Relaxed structures from a DFT study of Na on Al's site at the threading screw (c-type) dislocation in AlN (P63mc)

They can include metastable forms and reference structures, such as a clean host or a free molecule. Learned potentials proposed many of the starting structures, and made any amorphous part.

The defect in the dipole's cell (Al335N336Na), relaxed in r2SCAN:
672
Lattice="17.0646 -18.8737 2.4891 20.2065 18.8737 -2.4891 0 0 9.9566" pbc="T T T"
N 17.375 11.681 -1.353
N 26.646 11.673 -1.411
N 15.841 14.351 -1.377
N 20.456 11.698 -1.217
N 23.552 11.695 -1.237
N 18.908 14.415 -1.136
N 22.007 14.407 -1.068
Al 14.231 9.897 -1.034
Al 26.673 9.874 -0.86
Al 15.794 12.571 -0.865
Al 15.796 7.226 -0.824
Al 17.347 9.895 -0.778
N 20.459 17.119 -0.837
Al 25.107 7.198 -0.718
Al 20.446 9.898 -0.656
Al 23.556 9.893 -0.683
Al 25.119 12.577 -0.676
Al 18.891 7.198 -0.641
Al 21.996 7.201 -0.603
Al 18.892 12.599 -0.648
Al 22.004 12.591 -0.586
Al 17.329 15.302 -0.58
Al 17.339 4.507 -0.545
Al 23.55 4.51 -0.476
Al 20.44 4.504 -0.443
Al 20.449 15.288 -0.425
Al 18.895 1.81 -0.21
Al 21.999 1.814 -0.185
N 31.1 1.743 -0.145
N 4.914 4.513 -0.119
Al 1.795 0.886 0.062
Al 4.895 0.885 0.075
Al 35.944 0.876 0.093
N 7.979 4.621 0.09
Al 14.122 -0.928 0.208
Al 23.544 -0.87 0.169
Al 7.937 0.93 0.244
Al 32.74 0.906 0.176
N 9.331 2.078 0.17
N 32.784 4.455 0.191
Al 26.672 -0.926 0.35
Na 29.851 -0.369 0.449
N 9.596 7.213 0.398
Al 15.772 -3.587 0.503
Al 6.452 3.6 0.471
N 11.155 9.893 0.538
N 11.07 -4.514 0.605
N 29.811 -4.492 0.648
Al 25.114 -3.57 0.557
N 11.156 4.507 0.587
Al 11.058 1.498 0.673
N 29.699 4.435 0.73
Al 12.67 -3.539 0.829
Al 7.978 6.355 0.802
N 12.707 7.204 0.757
Al 26.645 -6.282 0.892
Al 28.206 -3.555 0.913
Al 31.294 3.412 0.894
Al 9.445 3.775 0.878
N 28.192 7.165 0.91
N 14.261 9.889 0.867
N 12.869 1.96 1.042
N 26.638 9.864 1.04
N 15.824 12.579 1.034
N 7.981 -4.495 1.057
N 31.563 -1.852 1.073
N 14.277 4.552 1.101
N 15.815 7.207 1.077
N 17.364 9.893 1.122
Al 11.134 -6.298 1.185
N 9.564 -1.745 1.22
N 26.63 4.462 1.197
Al 11.115 6.307 1.164
N 25.083 7.18 1.178
N 20.449 9.897 1.245
N 23.543 9.893 1.217
N 25.096 12.59 1.226
Al 9.576 -9.006 1.331
Al 29.751 -6.272 1.251
N 4.903 -4.479 1.34
Al 29.781 6.238 1.306
N 18.897 7.182 1.26
N 21.989 7.187 1.298
Al 12.673 8.999 1.31
N 18.91 12.609 1.253
N 22.002 12.603 1.315
N 17.367 15.32 1.322
N 17.34 4.472 1.355
N 23.534 4.48 1.426
Al 14.237 11.68 1.447
Al 9.568 -3.626 1.512
Al 31.327 -3.571 1.541
N 6.431 -1.777 1.52
N 34.44 -1.717 1.547
N 28.21 1.666 1.49
N 20.435 4.475 1.459
Al 28.225 8.965 1.484
N 20.46 15.309 1.475
Al 8.019 -6.309 1.556
N 3.353 -1.767 1.649
N 15.765 1.745 1.591
N 25.055 1.781 1.647
Al 12.699 3.681 1.56
Al 14.232 6.344 1.575
Al 15.788 9.005 1.613
N 18.876 1.768 1.692
N 21.979 1.774 1.718
Al 28.211 3.611 1.731
Al 26.659 6.296 1.681
Al 25.103 8.984 1.734
Al 26.655 11.645 1.671
Al 17.347 11.684 1.726
Al 15.8 14.362 1.682
Al 17.329 6.297 1.819
Al 18.891 8.991 1.798
Al 21.996 8.995 1.842
Al 23.554 11.686 1.84
Al 6.47 -3.612 1.911
Al 15.765 3.606 1.923
Al 20.436 6.297 1.929
Al 23.544 6.302 1.892
Al 20.445 11.693 1.859
Al 18.89 14.391 1.938
N 17.308 -0.933 2.007
N 20.439 -0.922 2.01
N 1.798 0.931 1.963
N 4.901 0.932 1.981
N 35.943 0.948 1.988
Al 25.091 3.621 2.029
Al 22.002 14.383 2.008
Al 3.357 -3.598 2.06
N 14.098 -0.981 2.128
N 23.572 -0.917 2.075
Al 32.825 -0.888 2.134
N 7.943 0.94 2.108
N 32.711 1.06 2.098
Al 18.874 3.602 2.094
Al 21.982 3.607 2.125
Al 7.883 -0.887 2.218
Al 10.673 -0.725 2.201
Al 14.13 0.943 2.196
Al 20.452 17.074 2.244
N 18.864 -14.374 2.315
N 18.878 -3.611 2.276
N 22.001 -3.603 2.302
Al 1.8 -0.904 2.348
Al 4.894 -0.909 2.322
N 26.729 -0.927 2.259
Al 35.966 -0.896 2.328
N 15.732 -14.381 2.4
N 15.755 -3.624 2.399
Al 17.31 0.908 2.352
Al 20.422 0.912 2.399
Al 23.511 0.92 2.417
Al 26.504 0.909 2.37
N 10.968 0.992 2.431
N 6.472 3.625 2.377
N 17.309 -11.692 2.506
N 20.426 -11.674 2.479
N 18.873 -8.989 2.521
N 17.319 -6.304 2.5
N 20.435 -6.289 2.451
N 25.124 -3.6 2.46
N 23.524 -11.636 2.601
N 15.759 -9.015 2.634
N 21.984 -8.967 2.556
N 23.555 -6.284 2.551
Al 29.115 0.501 2.65
N 14.181 -11.703 2.687
N 25.105 -8.979 2.736
N 14.208 -6.35 2.697
N 12.641 -3.691 2.735
Al 15.744 -1.773 2.739
Al 18.876 -1.782 2.684
Al 21.997 -1.777 2.715
Al 3.352 1.786 2.655
Al 34.379 1.785 2.731
N 9.55 3.698 2.737
N 8.024 6.331 2.703
Al 17.311 -15.297 2.85
Al 20.419 -15.292 2.839
N 26.664 -6.307 2.792
N 28.23 -3.67 2.834
Al 25.129 -1.775 2.847
Al 6.433 1.788 2.764
N 31.26 3.645 2.815
N 12.636 -9.011 2.891
Al 20.438 -4.473 2.93
Al 14.198 -15.311 3.009
Al 18.875 -12.597 3.022
N 11.064 -11.709 3.006
Al 17.332 -4.484 2.978
Al 23.549 -4.468 3.023
N 29.87 -1.042 3.014
Al 9.489 1.852 3.039
Al 4.907 4.491 2.957
Al 15.768 -12.608 3.123
Al 21.971 -12.581 3.072
Al 17.333 -9.904 3.142
Al 20.43 -9.883 3.107
Al 18.886 -7.184 3.077
Al 21.985 -7.167 3.107
N 11.086 -6.315 3.086
N 11.156 6.28 3.065
Al 23.52 -9.859 3.222
N 9.535 -9.007 3.229
Al 15.79 -7.217 3.198
N 29.786 -6.304 3.152
Al 14.245 -4.549 3.183
Al 7.975 4.528 3.221
Al 32.875 4.506 3.237
N 29.729 6.277 3.208
N 12.707 8.974 3.212
Al 14.224 -9.914 3.325
Al 25.085 -7.181 3.281
Al 26.638 -4.505 3.275
Al 12.728 -1.967 3.321
Al 28.317 -1.909 3.269
N 14.27 11.664 3.348
Al 12.656 -12.63 3.373
N 9.428 -3.733 3.382
N 31.361 -3.612 3.436
Al 31.314 1.922 3.391
N 28.192 8.977 3.385
Al 26.634 -9.87 3.471
Al 12.679 -7.218 3.482
N 7.961 -6.34 3.457
N 12.667 3.522 3.459
N 14.247 6.272 3.471
Al 9.564 7.199 3.47
N 15.81 8.974 3.512
Al 11.121 -9.921 3.631
Al 28.193 -7.186 3.578
N 28.035 3.753 3.567
N 26.595 6.343 3.579
N 25.077 8.999 3.634
Al 11.123 9.89 3.619
N 17.376 11.668 3.625
N 26.637 11.664 3.572
N 15.859 14.335 3.58
Al 11.103 -4.524 3.67
Al 29.769 -4.525 3.723
Al 11.071 4.5 3.684
N 17.346 6.268 3.718
N 18.907 8.974 3.698
N 21.994 8.989 3.743
N 23.548 11.701 3.741
Al 9.569 -7.222 3.844
N 6.434 -3.58 3.821
N 10.968 -1.38 3.799
N 15.782 3.561 3.814
Al 29.748 4.497 3.807
N 20.44 6.275 3.829
N 23.527 6.287 3.793
Al 12.66 7.194 3.847
N 20.457 11.694 3.76
N 18.915 14.4 3.841
N 25.056 3.593 3.934
Al 14.227 9.882 3.947
N 22.01 14.408 3.91
N 3.346 -3.572 3.96
N 32.896 -0.804 4.044
N 29.542 1.499 3.984
N 18.88 3.573 3.992
N 21.973 3.578 4.024
Al 28.218 7.195 3.98
Al 31.294 -1.818 4.056
N 7.91 -0.871 4.065
N 14.122 0.863 4.111
Al 26.663 9.873 4.122
Al 15.8 12.554 4.111
N 20.463 17.11 4.145
Al 7.969 -4.601 4.171
Al 9.29 -2.061 4.203
N 1.805 -0.874 4.248
N 4.887 -0.875 4.222
N 35.983 -0.864 4.223
N 17.306 0.875 4.245
N 26.547 0.905 4.238
Al 14.193 4.488 4.154
Al 15.772 7.192 4.154
Al 17.34 9.881 4.202
N 20.422 0.883 4.297
N 23.51 0.888 4.314
Al 12.454 1.765 4.268
Al 26.58 4.623 4.306
Al 18.879 7.192 4.337
Al 25.079 7.231 4.263
Al 20.441 9.895 4.323
Al 23.547 9.904 4.296
Al 18.895 12.588 4.332
Al 25.117 12.582 4.303
Al 4.902 -4.504 4.417
Al 27.904 2.118 4.45
Al 17.306 4.495 4.431
Al 21.983 7.204 4.376
Al 22.002 12.593 4.394
Al 17.343 15.27 4.408
Al 20.421 4.503 4.536
Al 23.518 4.518 4.504
N 15.809 -1.829 4.635
N 18.899 -1.81 4.583
N 22.014 -1.803 4.614
Al 34.389 -1.792 4.601
N 3.389 1.815 4.556
Al 15.702 1.801 4.61
N 34.473 1.849 4.616
Al 20.452 15.282 4.557
N 17.311 -15.252 4.749
N 20.427 -15.256 4.74
Al 3.35 -1.805 4.735
Al 6.434 -1.81 4.656
N 25.153 -1.798 4.742
N 6.523 1.813 4.666
N 20.452 -4.492 4.832
Al 18.854 1.809 4.761
Al 21.961 1.817 4.803
Al 25.033 1.838 4.776
N 14.189 -15.237 4.901
N 18.879 -12.573 4.923
N 17.337 -4.51 4.878
N 23.575 -4.485 4.928
N 9.704 1.859 4.897
N 4.943 4.507 4.86
N 15.76 -12.574 5.023
N 21.989 -12.563 4.974
N 17.332 -9.897 5.042
N 20.441 -9.877 5.008
N 18.891 -7.192 4.978
N 22.004 -7.176 5.009
Al 1.828 0.889 5.04
Al 17.309 -17.085 5.145
N 23.548 -9.865 5.123
N 15.791 -7.236 5.097
N 14.27 -4.624 5.08
Al 17.349 -0.885 5.079
Al 20.445 -0.882 5.086
Al 23.556 -0.878 5.14
Al 4.939 0.883 5.065
Al 36.012 0.892 5.053
N 8.06 4.522 5.112
N 32.892 4.59 5.136
N 14.207 -9.893 5.224
N 25.115 -7.19 5.182
N 26.677 -4.515 5.177
N 12.915 -2.083 5.155
N 28.309 -1.846 5.21
Al 14.306 -0.932 5.233
Al 8.132 0.925 5.173
Al 33.009 0.908 5.211
N 31.557 2.021 5.244
N 12.64 -12.562 5.265
Al 26.682 -0.874 5.309
Al 18.873 -14.393 5.392
N 26.666 -9.884 5.371
N 12.65 -7.22 5.385
Al 18.893 -3.579 5.355
Al 21.999 -3.573 5.382
N 9.612 7.205 5.368
Al 15.767 -14.396 5.481
N 11.089 -9.907 5.532
N 28.227 -7.203 5.48
Al 20.44 -6.273 5.529
Al 15.794 -3.602 5.465
Al 25.107 -3.57 5.549
Al 6.48 3.584 5.467
N 11.158 9.898 5.518
Al 17.332 -11.699 5.584
Al 20.428 -11.683 5.556
Al 18.886 -8.986 5.598
Al 21.982 -8.968 5.636
Al 17.342 -6.292 5.573
Al 23.545 -6.268 5.63
N 11.091 -4.514 5.57
N 29.799 -4.539 5.62
N 11.179 4.505 5.578
Al 23.516 -11.662 5.688
Al 15.794 -9.014 5.712
N 9.539 -7.213 5.745
Al 11.186 -1.505 5.652
N 29.731 4.496 5.695
N 12.704 7.197 5.744
Al 14.226 -11.694 5.758
Al 25.085 -8.976 5.815
Al 14.269 -6.359 5.789
Al 29.863 1.372 5.774
Al 9.58 3.532 5.801
Al 8.021 6.302 5.774
N 14.259 9.893 5.845
Al 26.64 -6.289 5.873
Al 12.801 -3.78 5.864
Al 28.188 -3.643 5.909
Al 31.438 3.724 5.926
N 28.189 7.193 5.884
Al 12.678 -9.01 5.968
N 9.377 -1.967 6.016
N 31.418 -1.927 5.966
N 14.264 4.487 6.037
N 15.806 7.192 6.049
N 26.646 9.892 6.023
N 15.823 12.585 6.009
Al 11.122 -11.699 6.09
Al 11.132 -6.313 6.15
N 7.968 -4.558 6.076
N 17.36 9.89 6.1
Al 29.743 -6.307 6.24
N 12.681 1.736 6.206
N 26.619 4.533 6.207
Al 11.114 6.29 6.155
N 18.896 7.184 6.237
N 25.079 7.205 6.164
N 20.449 9.899 6.224
N 23.543 9.904 6.197
N 18.91 12.608 6.232
N 25.106 12.604 6.203
Al 9.576 -9.004 6.306
N 4.902 -4.471 6.318
Al 29.796 -1.255 6.258
N 28.123 1.904 6.286
N 17.34 4.478 6.333
Al 29.783 6.286 6.278
N 21.989 7.191 6.277
Al 12.675 8.996 6.291
N 22.004 12.608 6.294
N 17.364 15.316 6.311
N 20.438 4.478 6.437
N 23.533 4.486 6.403
Al 14.234 11.688 6.427
Al 9.545 -3.686 6.538
Al 31.336 -3.685 6.479
N 34.426 -1.774 6.5
N 15.814 1.774 6.514
Al 12.678 3.619 6.492
Al 14.226 6.304 6.529
Al 28.229 8.987 6.464
N 20.462 15.309 6.455
Al 8.013 -6.347 6.558
N 3.368 -1.764 6.636
N 6.48 -1.748 6.553
Al 15.783 8.997 6.588
Al 26.676 11.683 6.649
N 18.892 1.773 6.663
N 21.995 1.778 6.702
N 25.106 1.785 6.666
Al 28.211 3.68 6.693
Al 26.658 6.339 6.679
Al 25.107 9.006 6.717
Al 17.344 11.684 6.705
Al 15.797 14.36 6.689
Al 17.329 6.3 6.797
Al 18.891 8.992 6.776
Al 21.997 9 6.821
Al 20.447 11.695 6.838
Al 23.561 11.696 6.819
Al 6.475 -3.606 6.891
N 1.834 0.93 6.941
Al 15.772 3.611 6.901
Al 20.438 6.3 6.907
Al 23.545 6.309 6.871
Al 18.89 14.392 6.921
N 17.347 -17.05 7.041
Al 3.361 -3.595 7.043
N 17.348 -0.931 6.985
N 20.451 -0.92 6.988
N 23.562 -0.915 7.037
N 4.95 0.934 6.96
N 36.019 0.937 6.953
Al 25.098 3.631 7.01
Al 22.009 14.388 6.987
N 14.303 -0.946 7.099
Al 32.86 -0.93 7.12
N 33.037 0.912 7.057
N 8.156 0.977 7.094
Al 18.88 3.605 7.068
Al 21.988 3.61 7.107
Al 8.11 -0.945 7.162
N 26.678 -0.879 7.19
N 30.279 0.312 7.217
Al 11.574 0.711 7.186
Al 14.361 0.882 7.208
Al 20.448 17.079 7.216
N 18.886 -14.37 7.293
N 18.891 -3.611 7.257
N 22.008 -3.602 7.283
Al 1.809 -0.905 7.327
Al 4.93 -0.907 7.305
Al 35.96 -0.907 7.292
Al 17.348 0.911 7.326
Al 26.719 0.99 7.324
N 15.769 -14.363 7.381
N 20.443 -6.292 7.43
N 15.777 -3.626 7.372
N 25.131 -3.582 7.447
N 11.275 -1.007 7.415
Al 20.44 0.914 7.376
Al 23.552 0.922 7.388
N 6.496 3.623 7.362
N 17.325 -11.684 7.485
N 20.441 -11.676 7.458
N 18.882 -8.989 7.5
N 21.996 -8.975 7.536
N 17.329 -6.306 7.476
N 23.562 -6.282 7.53
N 23.552 -11.663 7.586
N 15.772 -9.001 7.613
Al 3.381 1.785 7.631
N 14.212 -11.661 7.661
N 25.113 -8.977 7.715
N 14.224 -6.335 7.69
N 12.697 -3.705 7.724
Al 18.896 -1.782 7.667
Al 22.002 -1.773 7.693
Al 6.507 1.772 7.7
Al 34.488 1.764 7.747
N 9.609 3.683 7.706
N 8.039 6.344 7.666
Al 17.336 -15.291 7.831
Al 20.44 -15.291 7.817
N 26.673 -6.285 7.769
N 28.246 -3.596 7.777
Al 15.813 -1.79 7.761
Al 25.112 -1.739 7.816
N 31.307 3.567 7.774
N 12.644 -8.994 7.869
Al 20.447 -4.476 7.91
Al 4.92 4.485 7.938
Al 14.237 -15.286 7.978
Al 18.887 -12.594 8.002
N 11.084 -11.679 7.994
Al 17.344 -4.489 7.953
Al 23.558 -4.463 8.005
Al 12.756 -1.859 8.03
Al 31.453 1.66 7.956
Al 15.784 -12.592 8.098
Al 21.986 -12.588 8.055
Al 17.341 -9.899 8.123
Al 20.438 -9.884 8.086
Al 18.893 -7.185 8.056
Al 21.994 -7.171 8.086
N 11.09 -6.288 8.052
N 29.782 -6.278 8.138
N 29.79 -0.852 8.112
N 11.162 6.305 8.056
Al 23.535 -9.873 8.2
N 9.539 -8.982 8.209
Al 15.802 -7.209 8.185
Al 14.273 -4.531 8.21
Al 28.117 -1.776 8.245
Al 8.005 4.543 8.15
N 29.738 6.229 8.182
N 12.712 8.991 8.189
Al 14.237 -9.888 8.306
Al 25.095 -7.174 8.261
Al 26.66 -4.474 8.268
Al 9.521 1.961 8.293
Al 32.888 4.446 8.253
N 14.271 11.678 8.323
Al 12.703 -12.557 8.364
Al 26.639 -9.877 8.45
N 31.367 -3.6 8.381
N 9.578 -3.531 8.437
N 12.821 3.723 8.362
N 14.288 6.33 8.43
N 28.198 8.959 8.364
Al 12.683 -7.203 8.456
N 8 -6.28 8.454
Al 9.568 7.208 8.452
N 15.82 8.996 8.487
Al 11.126 -9.896 8.613
Al 28.195 -7.177 8.563
N 28.186 3.532 8.592
Al 11.144 4.517 8.644
N 26.64 6.277 8.573
N 25.093 8.982 8.615
Al 11.127 9.901 8.596
Al 11.174 -4.505 8.668
Al 29.751 -4.48 8.712
N 17.359 6.279 8.699
N 18.911 8.98 8.677
N 21.999 8.987 8.721
Al 9.585 -7.198 8.835
N 6.461 -3.564 8.782
N 11.282 1.369 8.78
N 15.815 3.575 8.811
Al 29.834 4.439 8.79
N 20.45 6.277 8.807
N 23.541 6.28 8.769
Al 12.678 7.213 8.813
N 3.359 -3.57 8.942
N 25.088 3.584 8.902
N 32.884 -0.847 8.982
N 18.903 3.574 8.968
N 21.995 3.579 9.005
Al 28.239 7.171 8.97
Al 8.047 -4.492 9.13
N 8.118 -0.867 9.077
N 14.342 0.865 9.055
Al 31.406 -1.909 9.216
Al 9.776 -1.772 9.238
N 1.811 -0.875 9.226
N 4.935 -0.875 9.198
N 35.968 -0.868 9.189
N 17.365 0.876 9.226
N 26.715 0.919 9.235
Al 12.957 2.054 9.186
Al 14.275 4.596 9.153
N 20.452 0.883 9.274
N 23.559 0.887 9.284
Al 26.667 4.513 9.269
Al 4.928 -4.49 9.393
N 3.351 1.814 9.53
Al 6.533 -1.802 9.573
N 18.877 -1.807 9.568
N 22.002 -1.798 9.596
Al 34.375 -1.781 9.601
N 6.44 1.828 9.595
Al 28.196 1.92 9.586
N 17.328 -15.256 9.732
N 20.443 -15.256 9.717
Al 3.374 -1.801 9.704
N 15.735 -1.814 9.663
N 25.11 -1.783 9.722
Al 15.811 1.808 9.651
Al 25.118 1.824 9.699
N 34.355 1.801 9.653
N 20.444 -4.489 9.811
N 14.214 -15.264 9.881
N 18.881 -12.571 9.902
N 17.315 -4.502 9.857
N 23.572 -4.485 9.906
N 12.556 -1.867 9.887
N 15.763 -12.575 9.999
N 21.995 -12.566 9.955
N 17.324 -9.889 10.023
N 20.439 -9.875 9.987
N 18.882 -7.188 9.958
N 22.001 -7.175 9.987
N 28.134 -1.906 10.042
Al 17.344 -17.092 10.128
N 23.549 -9.863 10.098
N 15.766 -7.209 10.083
N 14.193 -4.527 10.102
Al 17.315 -0.883 10.068
Al 20.434 -0.882 10.066
N 14.201 -9.898 10.207
N 25.116 -7.189 10.16
N 26.686 -4.521 10.162
N 12.647 -12.602 10.266
Al 18.881 -3.579 10.333
Al 18.883 -14.392 10.371
N 26.67 -9.876 10.35
N 12.636 -7.214 10.355
Al 21.996 -3.572 10.358
Al 15.777 -14.397 10.455
Al 20.431 -11.683 10.534
N 11.088 -9.916 10.512
N 28.234 -7.192 10.461
Al 20.436 -6.272 10.507
Al 17.33 -11.696 10.562
Al 18.882 -8.983 10.577
Al 21.982 -8.967 10.612
Al 17.331 -6.285 10.556
Al 23.545 -6.268 10.606
Al 14.227 -11.705 10.746
Al 23.523 -11.66 10.657
Al 15.782 -9.002 10.693
N 9.543 -7.209 10.732
Al 25.085 -8.973 10.791
Al 14.228 -6.307 10.762
Al 12.674 -9.006 10.947
Al 11.124 -11.716 11.066
N 17.296 -17.063 12.03
